gaseous tBuF, name: tert-butyl fluoride | binary-encounter-Bethe (BEB) theory on G0W0 levels//ωB97X-D3(BJ) (remark: not checked against measurements) | E(σ_max) for electron-impact ionization: 82 eV
AlN(10-10) with one OH on each surface Al atom and one H on each surface N atom, surface Al atom (bonded to 3 N and O, and to F of the adsorbate; 1.6 Å below the adsorbate-free surface's top heavy atom) beside intact adsorbed WF6, areal coverage of 1.08 per square nanometer | HSE06 ΔSCF on r2SCAN+rVV10 geometries (remark: its lab check passed, but had no case like this; the surface is metastable, as it has a lower form; partly dissociated, with a bond stretched by over 18%; its calibration, in a metal, may not carry over; at best metastable, as a reacted form is lower; a bond of the surface opens) | binding energy Eb of the aluminum 2p3/2 level with respect to the vacuum level of the surface without adsorbates (calibrated to one measured line): 79.25 eV
atomic Cl adsorbed on Si-terminated C54-TiSi2(111) precovered with 15.4 F per nm², cell cross-section 1.36 nm^2 | rev-vdW-DF2 (remark: the surface itself rearranges; the layer rearranges into a lower form than its reference; the layer has a lower arrangement that the search missed; may include a further rebuilding of the surface) | d_min(Cl–Si), adsorbate Cl to surface Si: 2.09 Å
gaseous CuCp(C2H4), name: (cyclopentadienyl)(ethylene)copper | G0W0@ωB97X-D3(BJ)//ωB97X-D3(BJ) (remark: not checked against measurements) | EB of occupied level 1 (numbered from the HOMO, degenerate levels grouped): 7.5 eV | EB of occupied level 2 (numbered from the HOMO, degenerate levels grouped): 7.7 eV | EB of occupied level 3 (numbered from the HOMO, degenerate levels grouped): 9.5 eV | EB of occupied level 4 (numbered from the HOMO, degenerate levels grouped): 9.9 eV | EB of occupied level 5 (numbered from the HOMO, degenerate levels grouped): 10.3 eV | EB of occupied level 6 (numbered from the HOMO, degenerate levels grouped): 11.5 eV
GaAl7N8 (Cm, #8), Se_{N} defect, ordered alloy, 4b site with 3 Al and 1 Ga nearest neighbors at an average distance of 1.90 Å, under the growth conditions most favorable for the defect, Δμ_Se = -1.11 eV and Δμ_N = -1.03 eV relative to the elemental phases | r2SCAN with HSE06 band edges (remark: not converged with the cell's size; not checked against measurements) | E_f(q = -1, EF = E_VBM): 11.32 eV
amorphous In-Ga-Zn oxide (In:Ga:Zn = 3:2:1), O atom (neighbours Ga at 1.84 Å (which has 5 O), In at 2.03 Å (5 O), In at 2.15 Å (6 O)), defect-free, quenched sample 4, 1 eV broadening, energy scale calibrated to ZnO's measured peak | LAK with a full core hole on r2SCAN geometries (remark: such values missed their lab check; a learned potential made the glass) | O K-edge onset energy (σ = 0.25 Mb): 532.14 eV | O K-edge XAS centroid (528–548 eV): 538.42 eV | O K-edge XANES peak energy (peak 1 of 2): 534.0 eV | O K-edge photoabsorption peak location (no. 2 of 2): 536.8 eV
zircon (ZrSiO4), V_{O}–N_{O}, charge 0, spin 1/2, about Cs symmetry, nucleus: Zr with 7 O at 2.06 to 2.24 Å, 3.76 Å from the atom with the most spin | PBEsol on HSE06 geometries (remark: this charge is never the stable one) | ⁹¹Zr quadrupole coupling constant CQ: -48.4 MHz | Voronoi atomic spin population ρ: 0.129 electrons
pristine (10-10)-oriented slab of wurtzite-phase ZnO, surface Zn atom (bonded to 3 O, and to C of the adsorbate; 0.3 Å above the adsorbate-free surface's top heavy atom) beside the adsorbed product of the step GaMe3 → GaMe2* + Me*, areal coverage of 0.75 per square nanometer | r2SCAN ΔSCF on r2SCAN+rVV10 geometries (remark: its lab check passed, but had no case like this; its calibration, in a metal, may not carry over; the product may have lower forms) | binding energy Eb of the zinc 2p3/2 level with respect to the vacuum level of the surface without adsorbates (calibrated to one measured line): 1025.86 eV
HfZrO4 (P21, #4), Pt_{i} defect, ordered alloy, chemical potentials referenced to the elemental phases | rev-vdW-DF2 with HSE06 band edges (remark: a lower state may be missing; not checked against measurements) | midgap formation energy: 6.25 eV | q minimizing the formation energy E_f(q) at EF = Eg/2 above the VBM: 0.00 e
In-Ga-Zn oxide (amorphous, 5:1:6 metal atomic ratio), In atom (bonded to 5 O; 3.53 Å from the defect) at an O vacancy with one H 3.7 Å away (charge -1; as H on metal; the missing O was bonded to 2 In and 2 Zn; the metals nearest to the vacant site are Zn at 1.8 Å, In at 2.0 Å, Zn at 2.3 Å, In at 2.7 Å and In at 3.4 Å) | HSE06 on r2SCAN geometries (remark: such values missed their lab check, which had only other elements; a learned potential made the glass; it may ionize in a larger cell; metals trap two of the electrons, and in HSE06 such forms are almost never as stable as charge +1) | C_Q (e²qQ/h) of ¹¹⁵In: 233 MHz
monoclinic HfO2 (P21/c, #14), Y_{Hf}–Mg_{Hf}, charge 0, spin 1/2, about C1 symmetry, nucleus: Hf with 7 O at 2.05 to 2.29 Å, 2.29 Å from the atom with the most spin | DD-PBE0 on HSE06 geometries (remark: the isotropic part lacks core polarization) | A_iso(¹⁷⁷Hf): -7.57 MHz | dipolar ¹⁷⁷Hf hyperfine coupling constant T (A∥ = a_iso + 2T): 0.34 MHz
isolated (10-11)-oriented La2O3 film with 6 cation layers, taken from the hexagonal P-3m1 structure, 2×1 slab with H2O adsorbed on both sides, 5 per 55 Å² on each, indexed to a 3.9 × 3.9 × 6.1 Å cell | r2SCAN on r2SCAN+rVV10 geometries (remark: the same calculation in r2SCAN+rVV10 missed its lab check) | γ_surf (mean of both faces, relative to the crystal and free H2O at 0 K): -0.93 J m⁻² | total-energy change on adsorption per H2O added to the pristine slab (negative if stabilizing): -1.518 eV
sinoite (Si2N2O), P_{Si}–F_{O}, charge +1, spin 1/2, about C1 symmetry, nucleus: P with 3 N at 1.64 to 1.65 Å, part of the defect and with the most spin | DD-PBE0 on HSE06 geometries | Voronoi atomic spin population ρ: 0.540 electrons
SiHOC(CH3)(CHC(CH3)(O))* → SiOC(CH3)(CHC(CH3)(O))* + H* on Sc/Si-terminated ScSi(010) (axes c < a < b) | RPBE//rev-vdW-DF2 (remark: not checked against measurements) | energy change of the surface reaction, each species adsorbed on its own: -0.03 eV
SiH(NMe2)3 adsorbed on bare InP(110), undissociated, 0.68 molecules/nm² | RPBE-D3//r2SCAN+rVV10 (remark: the same calculation in r2SCAN+rVV10 missed its lab check) | binding energy to the surface (negative if bound): -0.76 eV
initially bare Ag(111), after adsorbing 10.4 O per nm², reaction 1/2 O2(g) → O(surface), 0.86 nm² cell | RPBE//r2SCAN+rVV10 (remark: r2SCAN+rVV10 missed its lab check; a rebuilt layer, which a real surface needn't reach) | average reaction energy from zero to this coverage: -0.05 eV | mean reaction energy between 7.0 nm⁻² and this coverage: 0.13 eV
TaC (Fm-3m, #225), S_{i} defect, S_C plus the kicked-out C atom, p_H2S = p_H2 = 1 bar, competing compounds not considered | r2SCAN meta-GGA (remark: not checked against measurements; the small cell strains the interstitial, raising its energy) | log₁₀ ceq (dissolved S atoms per host atom, T = 100 °C): -98.9 | log₁₀ ceq (dissolved S atoms per host atom, T = 400 °C): -55.7 | log₁₀ ceq (dissolved S atoms per host atom, T = 800 °C): -35.6
4H-SiC (P63mc, #186), Si_{C}–Mg_{Si}, 4H polytype, charge +3, spin 1/2, on the quasi-cubic site of C and the quasi-cubic site of Si, about Cs symmetry, nucleus: Si with 4 C at 1.88 to 1.93 Å, 2.93 Å from the atom with the most spin | DD-PBE0 on HSE06 geometries | Voronoi atomic spin population ρ: 0.015 electrons
NiAl (Pm-3m), I migration by the interstitial mechanism, at rest I takes a site of Al and pushes that atom out, under 1 bar each of HI and H2, as if the solution stayed dilute and no compound formed | r2SCAN + harmonic transition-state theory (remark: not checked against measurements; the lowest interstitial has a host atom off its site, which may take a high barrier to reach; the small cell strains the interstitial, raising its energy; the small cell strains the saddle, raising its energy; one saddle of the network is mostly a move of host atoms, with an assumed prefactor; reaching this path from the most stable site may cost more) | log10 P (permeability in atoms/m/s, T = 100 °C): -128.7 | log10 P (permeability in atoms/m/s, T = 400 °C): -63.7 | log10 P (permeability in atoms/m/s, T = 800 °C): -33.5
the aqueous cleavage of the Ge-Ge bond of Ge(GeH3)(OH)F-GeH3 (a cluster model of germanium) by HF, 3 further explicit waters, etchant at 1 mol/L, associative path | B3LYP-D4/C-PCM (remark: this method missed its lab check; ωB97M-V's barriers for Ge and SiGe are far above those from measured etch rates) | free-energy increase ΔG at 25 °C between the two states identified by ωB97M-V as setting the barrier: 152.1 kJ mol⁻¹
GB diffusion of Co in the Σ5 (310)[001] symmetric tilt GB of fcc Cu | RPBE (remark: the same calculation in r2SCAN missed its lab check) | segregation energy referenced to the solute's lowest-energy site in bulk Cu (negative values favor segregation): -0.02 eV
In-Ga-Zn oxide (amorphous, 2:1:2 metal atomic ratio), Zn atom (bonded to 4 O; 3.67 Å from the defect) at an O vacancy (charge +2; the missing O was bonded to 1 In, 1 Ga and 2 Zn; nearest metals Ga at 2.1 Å, Zn at 2.4 Å, In at 2.6 Å, Zn at 2.8 Å and In at 3.1 Å) | r2SCAN meta-GGA (remark: not checked against measurements; a learned potential made the glass; includes a lasting rearrangement of the glass; without the cell's charged background, about 0.2 eV higher per unit of positive charge; with the core hole its sign may differ) | Zn 1s binding energy shift in the initial-state approximation, relative to the Zn mean in the pristine film: 0.53 eV | defect-induced initial-state shift in the Zn 1s binding energy of the same atom: 0.33 eV
substitutional indium (In_Hf) near the interface in an amorphous HfO2-on-In3GaZn2O8 stack, both layers amorphous, 0.0 Å deep in the a-In3GaZn2O8 layer measured from interface 1, bonded to 6 O | HSE06 hybrid DFT (remark: one site in one model; this method missed its lab check) | 17O isotropic hyperfine interaction at the main spin-bearing atom, charge state 0: -59.5 MHz
HfO2 with the monoclinic P21/c structure and dual cation substitution by Sc (12.5%) and Mo (6.25%), fully relaxed Hf26Sc4Mo2O64 supercell, one special quasi-random structure | r2SCAN+rVV10 (remark: not checked against measurements) | E − E_Pca2_1: -48.0 meV per formula unit